First-principles data

Formula & Space group & Functional & Result \\
\hline
Li4ZrTiO6 & P2/c & r2SCAN & volume 9.3 Å³/atom \\
rhodium palladium hydride Rh2PdH5 & P3m1, no. 156 & r2SCAN & formation energy -0.03 eV/atom \\